Relaxed structures from a DFT study of Mg on Al's site next to Zr on Al's site in AlN (P63mc)

They can include metastable forms and reference structures, such as a clean host or a free molecule. Learned potentials proposed many of the starting structures, and made any amorphous part.

A periodic cell (Al148MgN150Zr, charge +1, net moment 1 μB), relaxed in HSE06:
300
Lattice="15.5237 0 0 -7.7618 13.4439 0 0 0 14.9044" pbc="T T T"
Al 0.013 1.797 0
Al 6.196 1.797 0
Al 9.257 1.87 0.015
Al 12.475 1.87 0.015
Al -1.541 4.501 0.003
Al 1.555 4.481 -0.001
Al 4.653 4.481 -0.001
Al 7.749 4.501 0.003
Al -0.008 7.154 0.001
Al 3.104 7.161 0
Al 6.217 7.154 0.001
Al 1.51 9.791 0.007
Al 4.698 9.791 0.007
Al -6.191 12.55 0.001
Al -3.124 12.55 0.001
Al -0.077 12.547 0.005
Al 6.286 12.547 0.005
N 0.028 1.794 1.896
N 3.104 1.794 1.894
N 6.181 1.793 1.896
N 9.196 1.862 1.881
N 12.536 1.862 1.881
N -1.535 4.508 1.898
N 1.556 4.484 1.896
N 4.652 4.484 1.896
N 7.743 4.508 1.898
N 10.866 4.485 1.899
N -3.105 7.174 1.896
N 0.001 7.169 1.897
N 3.104 7.169 1.896
N 6.208 7.169 1.897
N 9.313 7.174 1.896
N 1.538 9.835 1.899
N 4.67 9.835 1.899
N -4.658 9.86 1.895
N -1.555 9.858 1.897
N 7.764 9.858 1.897
N -6.205 12.547 1.899
N -3.11 12.547 1.899
N -0.006 12.545 1.9
N 6.214 12.545 1.9
N 3.104 12.428 1.954
Mg 10.866 0.945 2.438
Al 1.564 0.896 2.485
Al 4.644 0.896 2.485
Al 7.732 0.909 2.481
Al 14 0.909 2.481
Al 0.005 3.589 2.48
Al 3.104 3.585 2.482
Al 6.203 3.589 2.48
Al 9.291 3.612 2.48
Al 12.441 3.612 2.48
Al -1.551 6.285 2.487
Al 1.552 6.272 2.483
Al 4.657 6.272 2.483
Al 7.759 6.285 2.487
Al 10.866 6.279 2.482
Al -0.014 8.95 2.491
Al 6.223 8.95 2.491
Al -3.109 8.963 2.483
Al 3.104 8.954 2.488
Al 9.318 8.963 2.483
Al -4.658 11.648 2.486
Al -1.565 11.648 2.489
Al 1.515 11.611 2.516
Al 4.694 11.611 2.516
Al 7.774 11.648 2.489
N 1.557 0.894 4.382
N 4.651 0.894 4.382
N 7.749 0.892 4.387
N 13.983 0.892 4.387
N 0.001 3.585 4.38
N 3.104 3.585 4.38
N 6.208 3.585 4.38
N 9.309 3.597 4.385
N 12.423 3.597 4.385
N -1.553 6.281 4.384
N 1.552 6.275 4.381
N 4.657 6.275 4.381
N 7.761 6.281 4.384
N 10.866 6.277 4.38
N -3.107 8.964 4.38
N -0.005 8.96 4.387
N 3.104 8.965 4.388
N 6.213 8.96 4.387
N 9.315 8.964 4.38
N -4.658 11.649 4.382
N 1.538 11.638 4.404
N 4.67 11.638 4.404
N -1.555 11.651 4.386
N 7.763 11.651 4.386
N 10.866 0.897 4.617
Al 0.016 1.795 4.967
Al 3.104 1.794 4.969
Al 6.192 1.795 4.967
Al 9.243 1.834 4.992
Al 12.489 1.834 4.991
Al -1.543 4.494 4.967
Al 1.554 4.482 4.966
Al 4.654 4.482 4.966
Al 7.751 4.494 4.967
Al 10.866 4.49 4.968
Al -3.106 7.173 4.967
Al 0 7.168 4.971
Al 3.104 7.165 4.968
Al 6.209 7.168 4.971
Al 9.315 7.173 4.967
Al 1.544 9.84 4.984
Al 4.665 9.84 4.984
Al -4.658 9.858 4.968
Al -1.558 9.857 4.971
Al 7.766 9.857 4.971
Al -6.205 12.547 4.969
Al -3.11 12.547 4.969
Al -0.012 12.546 4.983
Al 3.104 12.469 4.997
Al 6.221 12.546 4.983
N 0.002 1.793 6.864
N 3.104 1.794 6.865
N 6.207 1.793 6.864
N 9.312 1.793 6.882
N 12.42 1.793 6.882
N -1.551 4.482 6.864
N 1.553 4.482 6.863
N 4.656 4.482 6.863
N 7.759 4.482 6.864
N 10.866 4.484 6.864
N -3.105 7.171 6.864
N 0.001 7.169 6.866
N 3.104 7.169 6.864
N 6.208 7.169 6.866
N 9.314 7.171 6.864
N -4.658 9.859 6.864
N -1.554 9.858 6.866
N 1.551 9.858 6.879
N 4.657 9.858 6.879
N 7.763 9.858 6.866
N -6.209 12.549 6.865
N -3.106 12.549 6.865
N -0.001 12.546 6.879
N 3.104 12.542 6.888
N 6.209 12.546 6.879
Al -1.553 6.276 7.45
Al 7.762 6.276 7.45
Al 1.555 0.897 7.451
Al 4.653 0.897 7.451
Al 7.747 0.894 7.458
Al 10.866 0.894 7.467
Al 13.986 0.894 7.458
Al 0.003 3.587 7.45
Al 3.104 3.586 7.451
Al 6.206 3.587 7.45
Al 9.313 3.602 7.455
Al 12.419 3.602 7.455
Al 1.552 6.272 7.451
Al 4.656 6.272 7.451
Al 10.866 6.28 7.45
Al -3.108 8.962 7.451
Al -0.007 8.958 7.453
Al 3.104 8.955 7.455
Al 6.215 8.958 7.453
Al 9.316 8.962 7.451
Al -1.561 11.647 7.452
Al 1.543 11.645 7.473
Al 4.665 11.645 7.473
Al 7.77 11.647 7.452
Al -4.658 11.65 7.45
N 1.553 0.897 9.347
N 4.656 0.897 9.347
N 7.758 0.9 9.349
N 13.974 0.9 9.349
N 0.001 3.586 9.346
N 3.104 3.586 9.347
N 6.208 3.586 9.346
N 9.313 3.589 9.347
N 12.419 3.589 9.347
N -1.554 6.275 9.345
N 1.552 6.273 9.348
N 4.656 6.273 9.348
N 7.763 6.275 9.345
N 10.866 6.275 9.346
N -3.107 8.962 9.347
N -0.005 8.96 9.347
N 3.104 8.957 9.349
N 6.213 8.96 9.347
N 9.315 8.962 9.347
N -1.558 11.649 9.346
N 7.766 11.649 9.346
N -4.658 11.65 9.345
N 10.866 0.893 9.372
N 1.556 11.654 9.378
N 4.652 11.654 9.378
Al 0.007 1.798 9.935
Al 3.104 1.794 9.933
Al 6.202 1.798 9.935
Al 9.304 1.802 9.931
Al 12.428 1.802 9.931
Al -1.548 4.485 9.931
Al 1.553 4.481 9.934
Al 4.655 4.481 9.934
Al 7.756 4.485 9.931
Al 10.866 4.487 9.933
Al -3.106 7.171 9.933
Al -0.002 7.166 9.931
Al 3.104 7.163 9.936
Al 6.21 7.166 9.931
Al 9.314 7.171 9.933
Al 1.549 9.843 9.927
Al 4.659 9.843 9.927
Al -4.658 9.859 9.933
Al -1.557 9.857 9.933
Al 7.766 9.857 9.933
Al -6.205 12.549 9.931
Al -3.11 12.549 9.931
Al -0.016 12.552 9.927
Al 6.225 12.552 9.927
Al 3.104 12.55 9.969
N 0.004 1.796 11.832
N 3.104 1.795 11.83
N 6.205 1.796 11.832
N 9.3 1.806 11.826
N 12.432 1.806 11.826
N -1.547 4.486 11.825
N 1.553 4.481 11.831
N 4.655 4.481 11.831
N 7.755 4.486 11.825
N 10.866 4.485 11.828
N -3.105 7.17 11.829
N -0.001 7.164 11.827
N 3.104 7.166 11.834
N 6.209 7.164 11.827
N 9.314 7.17 11.829
N 1.548 9.838 11.821
N 4.661 9.838 11.821
N -4.658 9.86 11.83
N -1.555 9.858 11.831
N 7.763 9.858 11.831
N -6.204 12.55 11.827
N -3.111 12.55 11.827
N -0.021 12.554 11.82
N 6.23 12.554 11.82
N 3.104 12.552 11.928
Al 1.556 0.897 12.416
Al 4.652 0.897 12.416
Al 7.751 0.901 12.412
Al 13.981 0.901 12.412
Al 10.866 0.962 12.389
Al 0.002 3.588 12.418
Al 3.104 3.585 12.417
Al 6.206 3.588 12.418
Al 9.306 3.605 12.413
Al 12.426 3.605 12.413
Al -1.554 6.275 12.415
Al 1.55 6.271 12.417
Al 4.658 6.271 12.417
Al 7.762 6.275 12.415
Al 10.866 6.279 12.418
Al -0.012 8.948 12.413
Al 6.221 8.948 12.413
Al -3.109 8.961 12.417
Al 3.104 8.954 12.414
Al 9.317 8.961 12.417
Al -1.572 11.649 12.414
Al 1.496 11.62 12.366
Al 4.712 11.62 12.366
Al 7.78 11.649 12.414
Al -4.658 11.651 12.416
N 1.556 0.895 14.314
N 4.653 0.895 14.314
N 7.757 0.89 14.312
N 13.975 0.89 14.312
N 10.866 1.062 14.303
N 0 3.587 14.317
N 3.104 3.586 14.315
N 6.208 3.587 14.317
N 9.3 3.63 14.306
N 12.432 3.63 14.306
N -1.555 6.279 14.311
N 1.551 6.274 14.316
N 4.657 6.274 14.316
N 7.763 6.279 14.311
N 10.866 6.283 14.315
N -0.027 8.934 14.31
N 6.235 8.934 14.31
N -3.111 8.96 14.314
N 3.104 8.969 14.32
N 9.32 8.96 14.314
N -4.658 11.648 14.313
N -1.591 11.644 14.312
N 1.406 11.566 14.267
N 4.802 11.566 14.267
N 7.799 11.644 14.312
Zr 3.104 12.533 14.83
Al 3.104 1.796 14.902
Al 10.866 4.497 14.903
Al -3.106 7.172 14.902
Al 9.315 7.172 14.902
Al -4.658 9.858 14.901
Al -1.567 9.851 14.902
Al 7.776 9.851 14.902

A periodic cell (Al148MgN150Zr), relaxed in HSE06:
300
Lattice="15.5237 0 0 -7.7618 13.4439 0 0 0 14.9044" pbc="T T T"
Al 7.754 4.491 -0.001
Al 6.213 7.16 -0.001
N 1.557 9.674 1.846
N -0.158 12.645 1.846
N 0.004 1.796 1.896
N 3.097 1.797 1.896
N 6.18 1.826 1.893
N 9.308 1.796 1.902
N 12.442 1.824 1.896
N -1.549 4.481 1.897
N 1.551 4.473 1.896
N 4.652 4.479 1.895
N 7.757 4.486 1.901
N 10.866 4.485 1.897
N -0.014 7.13 1.894
N 3.118 7.129 1.893
N -3.105 7.17 1.897
N 6.21 7.165 1.901
N 9.314 7.171 1.896
N -4.658 9.86 1.897
N -1.545 9.864 1.896
N 4.657 9.853 1.902
N 7.764 9.858 1.897
N -6.208 12.552 1.897
N -3.147 12.557 1.894
N 6.248 12.553 1.896
N 3.231 12.621 1.98
Zr 1.546 11.648 2.363
Al 1.549 0.898 2.482
Al 4.642 0.906 2.481
Al 13.977 0.901 2.478
Al 7.723 0.965 2.484
Al 10.9 0.959 2.495
Al -0.001 3.583 2.482
Al 3.102 3.584 2.483
Al 6.2 3.603 2.486
Al 9.312 3.596 2.482
Al 12.425 3.6 2.484
Al -1.564 6.259 2.487
Al 1.553 6.258 2.481
Al 4.667 6.258 2.486
Al 7.764 6.276 2.485
Al 10.864 6.276 2.481
Al -0.032 8.895 2.484
Al 3.144 8.896 2.484
Al -3.11 8.96 2.48
Al 6.217 8.957 2.482
Al 9.314 8.961 2.481
Al -4.677 11.651 2.487
Al -1.627 11.659 2.484
Al 4.727 11.65 2.495
Al 7.777 11.651 2.484
N 1.552 0.896 4.381
N 4.656 0.897 4.381
N 7.758 0.9 4.382
N 10.868 0.916 4.397
N 13.971 0.897 4.383
N -0.001 3.586 4.381
N 3.105 3.586 4.381
N 6.208 3.589 4.384
N 9.312 3.589 4.382
N 12.42 3.592 4.384
N -1.555 6.274 4.385
N 1.552 6.273 4.381
N 4.659 6.272 4.384
N 7.763 6.275 4.382
N 10.866 6.277 4.38
N -3.103 8.964 4.379
N -0.002 8.958 4.38
N 3.106 8.958 4.382
N 6.211 8.96 4.382
N 9.316 8.962 4.38
N 1.544 11.647 4.447
N 4.674 11.644 4.396
N 7.768 11.65 4.384
N -4.659 11.65 4.385
N -1.558 11.654 4.38
Al 0 1.793 4.966
Al 3.102 1.794 4.968
Al 6.202 1.799 4.973
Al 9.313 1.801 4.976
Al 12.426 1.803 4.976
Al -1.552 4.482 4.97
Al 1.551 4.479 4.968
Al 4.655 4.481 4.972
Al 7.761 4.485 4.969
Al 10.866 4.485 4.967
Al -3.107 7.171 4.968
Al -0.002 7.162 4.973
Al 3.106 7.162 4.973
Al 6.212 7.169 4.969
Al 9.315 7.171 4.968
Al 1.552 9.829 5
Al -4.659 9.858 4.968
Al -1.555 9.858 4.972
Al 4.663 9.855 4.976
Al 7.764 9.858 4.967
Al -6.209 12.549 4.97
Al 6.221 12.55 4.976
Al -3.114 12.551 4.973
Al -0.027 12.564 5
Al 3.133 12.565 4.977
N 0.001 1.794 6.862
N 3.104 1.793 6.864
N 6.208 1.794 6.868
N 9.311 1.793 6.873
N 12.42 1.795 6.871
N -1.552 4.483 6.866
N 1.552 4.482 6.864
N 4.655 4.481 6.867
N 7.761 4.483 6.865
N 10.866 4.484 6.863
N -3.106 7.172 6.864
N -0.001 7.171 6.868
N 3.104 7.17 6.868
N 6.209 7.17 6.865
N 9.314 7.171 6.864
N -4.657 9.859 6.864
N -1.551 9.861 6.868
N 1.551 9.854 6.882
N 4.655 9.858 6.873
N 7.762 9.858 6.863
N -6.209 12.549 6.866
N -3.105 12.548 6.868
N 6.211 12.548 6.871
N -0.006 12.551 6.882
N 3.108 12.551 6.87
Al 1.551 0.897 7.451
Al 4.654 0.898 7.454
Al 7.759 0.901 7.465
Al 10.868 0.897 7.461
Al 13.974 0.899 7.452
Al 0 3.585 7.451
Al 3.103 3.585 7.452
Al 6.209 3.588 7.453
Al 9.314 3.589 7.452
Al 12.418 3.588 7.452
Al -1.555 6.273 7.452
Al 1.552 6.272 7.454
Al 4.658 6.273 7.453
Al 7.762 6.275 7.452
Al 10.865 6.275 7.452
Al -3.107 8.962 7.453
Al -0.003 8.96 7.465
Al 3.107 8.959 7.465
Al 6.212 8.962 7.452
Al 9.314 8.962 7.452
Al -4.659 11.651 7.452
Al -1.557 11.651 7.465
Al 1.556 11.655 7.46
Al 4.658 11.653 7.461
Al 7.764 11.65 7.452
N 1.551 0.897 9.347
N 4.654 0.898 9.348
N 13.974 0.899 9.343
N -0.001 3.585 9.347
N 3.103 3.585 9.348
N 6.209 3.586 9.347
N 9.313 3.589 9.345
N 12.417 3.589 9.345
N -1.555 6.274 9.347
N 1.551 6.272 9.348
N 4.657 6.274 9.347
N 7.762 6.275 9.347
N 10.865 6.275 9.348
N -3.107 8.962 9.348
N 6.212 8.961 9.345
N 9.314 8.962 9.348
N 7.763 11.649 9.345
N -4.658 11.651 9.347
N 7.758 0.895 9.356
N 10.866 0.892 9.358
N -0.001 8.963 9.359
N 3.101 8.961 9.356
N -1.553 11.652 9.359
N 1.554 11.653 9.36
N 4.652 11.654 9.358
Al -0.001 1.793 9.936
Al 3.102 1.793 9.935
Al 6.205 1.795 9.936
Al 9.313 1.797 9.933
Al 12.423 1.795 9.932
Al -1.554 4.481 9.933
Al 1.551 4.48 9.935
Al 4.656 4.481 9.934
Al 7.762 4.483 9.935
Al 10.866 4.482 9.936
Al -3.107 7.17 9.935
Al -0.001 7.165 9.935
Al 3.104 7.166 9.936
Al 6.21 7.17 9.935
Al 9.313 7.17 9.936
Al -4.659 9.859 9.935
Al -1.557 9.857 9.938
Al 1.552 9.862 9.95
Al 4.66 9.857 9.933
Al 7.761 9.859 9.937
Al -6.211 12.548 9.933
Al 0.002 12.548 9.95
Al -3.11 12.55 9.935
Al 6.212 12.551 9.932
Al 3.102 12.547 9.971
N 0.001 1.794 11.832
N 3.102 1.794 11.831
N 6.201 1.797 11.83
N 9.304 1.805 11.817
N 12.43 1.801 11.817
N -1.551 4.482 11.827
N 1.551 4.479 11.831
N 4.654 4.48 11.829
N 7.759 4.485 11.829
N 10.865 4.483 11.833
N -3.107 7.17 11.832
N -0.002 7.161 11.827
N 3.104 7.162 11.83
N 6.21 7.167 11.829
N 9.313 7.17 11.833
N 4.662 9.845 11.817
N -4.659 9.859 11.832
N -1.559 9.856 11.832
N 7.762 9.858 11.833
N -6.209 12.55 11.827
N -3.114 12.552 11.827
N 6.221 12.554 11.817
N 1.549 9.855 11.852
N -0.005 12.548 11.852
N 3.099 12.545 11.883
Al 1.55 0.896 12.418
Al 4.652 0.899 12.417
Al 7.761 0.911 12.408
Al 10.867 0.93 12.425
Al 13.97 0.896 12.418
Al -0.002 3.584 12.418
Al 3.103 3.585 12.417
Al 6.207 3.589 12.415
Al 9.311 3.59 12.422
Al 12.421 3.587 12.419
Al -1.556 6.269 12.416
Al 1.551 6.27 12.417
Al 4.659 6.271 12.415
Al 7.761 6.274 12.419
Al 10.864 6.273 12.42
Al -3.111 8.96 12.42
Al -0.012 8.95 12.409
Al 3.116 8.956 12.408
Al 6.211 8.958 12.422
Al 9.312 8.962 12.42
Al -1.57 11.649 12.409
Al 4.686 11.636 12.425
Al -4.663 11.652 12.416
Al 7.764 11.653 12.419
Al 1.537 11.643 12.476
N 1.553 0.898 14.316
N 4.651 0.9 14.317
N 7.751 0.922 14.303
N 13.973 0.898 14.317
N 10.867 1.054 14.273
N 0.001 3.586 14.316
N 3.104 3.585 14.315
N 6.204 3.594 14.313
N 9.298 3.615 14.319
N 12.432 3.616 14.313
N -1.559 6.269 14.312
N 1.552 6.268 14.317
N 4.661 6.266 14.313
N 7.762 6.275 14.316
N 10.865 6.278 14.317
N -0.032 8.922 14.302
N 3.121 8.942 14.303
N 6.227 8.935 14.319
N -3.112 8.959 14.319
N 9.316 8.96 14.317
N -4.665 11.649 14.312
N -1.604 11.645 14.302
N 4.793 11.574 14.273
N 7.794 11.649 14.313
N 1.434 11.584 14.39
Al 1.536 9.784 14.839
Al -0.074 12.572 14.839
Mg 3.162 12.582 14.81
Al -0.002 1.792 14.901
Al 3.099 1.796 14.902
Al 6.199 1.807 14.896
Al 9.318 1.818 14.89
Al 12.42 1.821 14.892
Al -1.549 4.485 14.902
Al 1.552 4.476 14.902
Al 4.654 4.48 14.9
Al 10.866 4.484 14.897
Al -0.01 7.145 14.898
Al -3.107 7.167 14.9
Al 3.111 7.155 14.896
Al 9.313 7.17 14.9
Al -4.662 9.86 14.9
Al -1.56 9.855 14.89
Al 4.681 9.851 14.89
Al 7.763 9.859 14.897
Al 6.234 12.535 14.892
Al -6.205 12.55 14.902
Al -3.132 12.553 14.898

A periodic cell (Al148MgN150Zr, charge -1, net moment 1 μB), relaxed in HSE06:
300
Lattice="15.5237 0 0 -7.7618 13.4439 0 0 0 14.9044" pbc="T T T"
Al -0.002 1.793 0.001
Al 3.103 1.795 0.002
Al 6.204 1.804 -0.001
Al -1.549 4.488 0.001
Al 1.553 4.48 0.002
Al 4.655 4.481 0
Al 7.754 4.488 0.002
Al -0.013 7.152 0
Al 3.111 7.161 -0.001
Al 6.21 7.162 0.002
Al 9.311 7.169 -0.001
Al -6.203 12.549 0.001
Al -3.128 12.547 0
N 1.532 9.6 1.83
N -0.235 12.661 1.83
N 0.007 1.798 1.899
N 3.099 1.797 1.899
N 6.179 1.833 1.896
N 9.307 1.791 1.905
N 12.452 1.843 1.899
N -1.549 4.483 1.9
N 1.553 4.475 1.899
N 4.654 4.48 1.898
N 7.757 4.486 1.903
N 10.864 4.484 1.9
N -0.027 7.118 1.896
N 3.124 7.125 1.896
N -3.111 7.167 1.9
N 6.211 7.164 1.903
N 9.311 7.169 1.898
N -4.664 9.856 1.9
N -1.556 9.858 1.897
N 4.651 9.854 1.905
N 7.762 9.856 1.9
N -6.207 12.551 1.9
N -3.164 12.552 1.896
N 6.269 12.553 1.899
N 3.324 12.675 1.962
Zr 1.611 11.687 2.214
Al 1.552 0.897 2.483
Al 4.65 0.9 2.48
Al 7.719 0.934 2.49
Al 13.976 0.9 2.478
Al 10.909 0.966 2.505
Al 0 3.585 2.483
Al 3.104 3.585 2.484
Al 6.201 3.6 2.49
Al 9.309 3.587 2.484
Al 12.427 3.606 2.489
Al -1.567 6.259 2.491
Al 1.551 6.267 2.48
Al 4.665 6.26 2.49
Al 7.762 6.275 2.487
Al 10.861 6.274 2.484
Al -0.029 8.896 2.491
Al 3.115 8.908 2.49
Al -3.111 8.96 2.482
Al 6.208 8.959 2.484
Al 9.311 8.959 2.484
Al -4.678 11.648 2.491
Al 7.783 11.649 2.489
Al -1.626 11.661 2.491
Al 4.739 11.655 2.505
N 1.554 0.896 4.384
N 4.655 0.897 4.383
N 7.755 0.908 4.388
N 10.876 0.927 4.407
N 13.974 0.899 4.385
N 0 3.587 4.384
N 3.105 3.586 4.384
N 6.207 3.59 4.389
N 9.312 3.591 4.385
N 12.422 3.597 4.389
N -1.556 6.274 4.389
N 1.551 6.273 4.383
N 4.659 6.27 4.389
N 7.762 6.275 4.385
N 10.864 6.276 4.383
N -3.106 8.963 4.382
N -0.005 8.957 4.388
N 3.111 8.952 4.388
N 6.212 8.959 4.385
N 9.315 8.961 4.383
N -4.659 11.649 4.389
N 4.688 11.646 4.407
N 7.773 11.65 4.389
N -1.561 11.651 4.388
N 1.558 11.656 4.461
Al 0.002 1.794 4.966
Al 3.104 1.793 4.967
Al 6.205 1.796 4.973
Al 9.314 1.795 4.974
Al 12.427 1.803 4.98
Al -1.55 4.484 4.973
Al 1.552 4.482 4.967
Al 4.655 4.481 4.974
Al 7.761 4.483 4.97
Al 10.865 4.484 4.969
Al -3.107 7.171 4.969
Al 0 7.169 4.973
Al 3.105 7.166 4.973
Al 6.21 7.17 4.97
Al 9.314 7.171 4.97
Al -4.658 9.857 4.969
Al -1.551 9.861 4.97
Al 1.559 9.865 4.965
Al 4.658 9.858 4.974
Al 7.763 9.858 4.969
Al -6.207 12.549 4.973
Al -3.107 12.549 4.973
Al 0.008 12.552 4.965
Al 3.115 12.555 4.958
Al 6.222 12.551 4.98
N 0.004 1.796 6.864
N 3.104 1.794 6.865
N 6.206 1.796 6.87
N 9.312 1.795 6.875
N 12.425 1.799 6.876
N -1.55 4.483 6.869
N 1.553 4.481 6.865
N 4.655 4.481 6.87
N 7.76 4.483 6.867
N 10.866 4.484 6.866
N -3.107 7.171 6.867
N -0.001 7.168 6.87
N 3.105 7.166 6.87
N 6.21 7.169 6.867
N 9.314 7.171 6.867
N 1.551 9.849 6.874
N -4.659 9.858 6.867
N -1.554 9.859 6.87
N 4.657 9.857 6.875
N 7.763 9.858 6.866
N -6.208 12.55 6.869
N -3.108 12.549 6.87
N -0.01 12.553 6.874
N 3.116 12.555 6.869
N 6.217 12.551 6.876
Al 1.557 11.655 7.433
Al 1.553 0.898 7.453
Al 4.655 0.898 7.452
Al 7.759 0.895 7.455
Al 10.869 0.895 7.455
Al 13.976 0.9 7.453
Al 0.001 3.586 7.453
Al 3.104 3.585 7.453
Al 6.209 3.587 7.453
Al 9.314 3.587 7.451
Al 12.419 3.589 7.453
Al -1.554 6.275 7.452
Al 1.552 6.273 7.452
Al 4.657 6.274 7.453
Al 7.761 6.274 7.453
Al 10.865 6.274 7.454
Al -3.106 8.963 7.452
Al 0.002 8.963 7.455
Al 3.101 8.962 7.455
Al 6.21 8.962 7.451
Al 9.313 8.962 7.454
Al -4.658 11.651 7.452
Al -1.551 11.654 7.455
Al 4.656 11.656 7.455
Al 7.765 11.65 7.453
N 1.552 0.898 9.349
N 4.654 0.898 9.347
N 13.977 0.9 9.343
N 0 3.586 9.349
N 3.103 3.585 9.349
N 6.209 3.587 9.348
N 9.313 3.591 9.344
N 12.417 3.591 9.347
N -1.555 6.274 9.347
N 1.552 6.271 9.347
N 4.658 6.274 9.348
N 7.762 6.275 9.349
N -3.109 8.961 9.347
N 6.213 8.96 9.344
N -4.659 11.65 9.347
N 7.765 11.649 9.347
N 1.554 11.653 9.346
N 7.758 0.896 9.351
N 10.867 0.893 9.356
N 10.865 6.275 9.35
N -0.001 8.962 9.353
N 3.101 8.961 9.351
N 9.313 8.962 9.35
N -1.554 11.652 9.353
N 4.654 11.655 9.356
Al 0 1.793 9.939
Al 3.103 1.793 9.937
Al 6.207 1.793 9.933
Al 9.312 1.796 9.927
Al 12.423 1.795 9.929
Al -1.553 4.482 9.935
Al 1.551 4.481 9.938
Al 4.656 4.482 9.935
Al 7.762 4.482 9.936
Al 10.865 4.481 9.938
Al -3.107 7.17 9.936
Al -0.001 7.168 9.931
Al 3.103 7.169 9.933
Al 6.209 7.171 9.936
Al 9.313 7.17 9.938
Al -4.659 9.859 9.936
Al -1.556 9.858 9.931
Al 1.552 9.866 9.941
Al 4.658 9.857 9.927
Al 7.76 9.859 9.938
Al -6.21 12.548 9.935
Al -3.108 12.55 9.931
Al 0.005 12.545 9.941
Al 6.212 12.551 9.929
Al 3.099 12.545 9.965
N 0.003 1.795 11.834
N 3.103 1.794 11.833
N 6.201 1.796 11.826
N 9.304 1.805 11.81
N 12.433 1.802 11.813
N -1.55 4.482 11.828
N 1.552 4.48 11.834
N 4.654 4.481 11.83
N 7.759 4.484 11.83
N 10.865 4.482 11.834
N -3.108 7.169 11.832
N -0.002 7.161 11.823
N 3.103 7.162 11.826
N 6.209 7.167 11.831
N 9.312 7.17 11.835
N 4.662 9.845 11.81
N -4.66 9.858 11.832
N -1.562 9.854 11.822
N 1.548 9.858 11.844
N 7.761 9.858 11.834
N -0.003 12.546 11.844
N -6.208 12.55 11.828
N -3.115 12.552 11.823
N 6.224 12.556 11.813
N 3.097 12.544 11.881
Al 1.551 0.896 12.421
Al 4.655 0.897 12.419
Al 7.762 0.907 12.406
Al 10.867 0.931 12.42
Al 13.969 0.896 12.42
Al -0.001 3.585 12.421
Al 3.104 3.585 12.42
Al 6.208 3.587 12.418
Al 9.311 3.586 12.425
Al 12.421 3.586 12.421
Al -1.555 6.271 12.417
Al 1.551 6.273 12.419
Al 4.657 6.273 12.418
Al 7.759 6.273 12.422
Al 10.864 6.272 12.423
Al -3.109 8.961 12.421
Al -0.012 8.952 12.406
Al 3.113 8.959 12.406
Al 6.208 8.96 12.425
Al 9.311 8.963 12.423
Al -1.568 11.647 12.406
Al 4.687 11.636 12.42
Al -4.661 11.652 12.417
Al 7.763 11.654 12.421
Al 1.534 11.641 12.491
N 1.554 0.898 14.319
N 4.653 0.898 14.318
N 7.753 0.926 14.293
N 13.975 0.899 14.319
N 10.872 1.064 14.261
N 0.002 3.587 14.319
N 3.104 3.585 14.318
N 6.203 3.593 14.313
N 9.298 3.613 14.321
N 12.433 3.618 14.313
N -1.56 6.269 14.311
N 1.551 6.27 14.318
N 4.66 6.266 14.313
N 7.76 6.274 14.318
N 10.863 6.277 14.319
N -0.039 8.92 14.289
N 3.125 8.941 14.293
N 6.224 8.936 14.321
N -3.115 8.957 14.318
N 9.314 8.959 14.319
N -4.666 11.648 14.311
N -1.61 11.64 14.289
N 4.804 11.573 14.261
N 7.797 11.649 14.313
N 1.43 11.581 14.406
Mg 3.178 12.591 14.809
Al 9.319 1.808 14.897
Al 12.42 1.823 14.898
Al 10.865 4.481 14.9
Al -3.108 7.167 14.902
Al 1.536 9.77 14.865
Al -4.662 9.859 14.902
Al -1.558 9.857 14.894
Al 4.672 9.856 14.897
Al 7.76 9.859 14.9
Al 6.236 12.534 14.898
Al -0.086 12.579 14.864
